Simulation summary

Compound & Symmetry & System & Functional & Modulus of rigidity (G) [GPa] & Modulus of elasticity [GPa] \\
\hline
TaMoN & P4/nmm & - & r2SCAN meta-GGA & 183 & 462 \\
B2 AlIr & - & - & DFT (PBE) & 103.6 & 270 \\
orthorhombic BeSiN2 & Pna21 & - & r2SCAN meta-GGA & 188 & 446 \\
Re$_2$W$_3$B$_2$ & C2/c, no. 15 & no spin & r2SCAN meta-GGA & 123 & 331 \\
InRhEu & Pnma, no. 62 & - & r2SCAN meta-GGA & 25 & 68 \\
In$_2$CaAs$_2$ & P6$_3$/mmc, no. 194 & - & r2SCAN+rVV10 & 35 & 86 \\
ZnPtC$_6$N$_6$ & Fm$\bar{3}$m, no. 225 & - & r2SCAN+rVV10 & 13 & 36 \\
Li2Y3CuSn3 & Amm2 & - & r2SCAN meta-GGA & 43.7 & 106 \\